First-principles data

[DFT (r2SCAN)] Dy1 Ga2 Sn14(3 1 1) surface (space group No. 216): surface energy = 0.61 J/m2
[DFT (r2SCAN)] InSi8P (space group R3m), (10-14) surface (remark: may be polar): surface energy = 1.30 J/m2
[DFT (r2SCAN)] ZrW2N4 (space group Pbcn), (101) surface: surface energy = 2.52 J/m2
[DFT (r2SCAN)] chalcopyrite BeGeP2(1 1 1) surface (remark: may be polar): surface energy = 1.29 J/m2
[DFT (r2SCAN)] LaPtSi2 (space group Cmcm), (111) surface: surface energy = 1.31 J/m2
[r2SCAN+rVV10] Hg1 In6 Te4(1 0 1) surface (space group No. 2): surface energy = 0.43 J/m2
[DFT (r2SCAN)] Si2O3 (space group P-62c), (10-10) surface: surface energy = 1.37 J/m2
[r2SCAN+rVV10] Cu2 Se1(1 0 2) surface (space group No. 29): surface energy = 0.68 J/m2